An O atom (bonded to 1 Ga and 3 Zn; 3.43 Å from the defect) at an O vacancy (charge +2; the missing O was bonded to 1 Ga and 2 Zn; nearest metals Zn at 2.2 Å, Ga at 2.5 Å, Zn at 2.8 Å, Ga at 3.1 Å and Ga at 3.5 Å) in glassy InGaZnO4 was studied in r²SCAN (remark: not checked against measurements; a learned potential made the glass; without the cell's charged background, about 0.2 eV higher per unit of positive charge; with the core hole its sign may differ), where its initial-state O 1s binding-energy shift (relative to its element's mean in the defect-free film) equals 0.56 eV and its initial-state O 1s binding-energy shift (relative to the same atom without the defect) equals 0.21 eV.